Computed values

1. H-terminated Si(100)-(2×1) (one H per dimer atom), C atom (in C7H10Ru; bonded to H, 2 C and Ru; one of 4 alike) of the adsorbed product of the step Si-H* + Ru(EtCp)(dmpd) → Si-Ru(EtCp)* + Hdmpd (dmpd = 2,4-dimethylpentadienyl), surface coverage 0.85 nm⁻²: r²SCAN ΔSCF on r²SCAN+rVV10 geometries (remark: not checked against measurements; the product may have lower forms) core-level C 1s binding-energy shift (relative to C bonded to H, 2 C and Ru in gaseous Ru(EtCp)(dmpd), C-C 1.43 Å, C-Ru 2.22 Å) -0.08 eV, initial-state part of the C 1s shift (relative to C bonded to H, 2 C and Ru in gaseous Ru(EtCp)(dmpd), C-C 1.43 Å, C-Ru 2.22 Å) 1.34 eV, final-state (screening) part of the C 1s shift (relative to C bonded to H, 2 C and Ru in gaseous Ru(EtCp)(dmpd), C-C 1.43 Å, C-Ru 2.22 Å) -1.42 eV